First-principles data

P impurity at the hcp Ru (10$\bar{1}$1)[1$\bar{2}$10] symmetric tilt GB, segregant areal density 1.52 nm^-2 by GGA-PBEsol (remark: the same calculation in r2SCAN missed its lab check) => segregation energy from its most stable site in bulk Ru (negative if bound) (most stable site) -1.13 eV